## freestanding (111)-oriented ZrO$_2$ thin film 6 cation layers thick, cut from the ferroelectric orthorhombic Pca2_1 phase, polar axis c, 1×2 cell, with 2 × (OH⁻ added on the positive face and H⁺ added on the negative face), doped with 2 Y for Zr and 1 O vacancy per 92 Å² cell, dopants in the outermost cation layer at the polarization's negative face
LDA on r2SCAN+rVV10 geometries results
remark: not checked against measurements; includes a lasting rearrangement of the host; sensitive to the arrangement of H
change on doping in the vacuum-level step (polarization's positive face minus polarization's negative face): 0.40 eV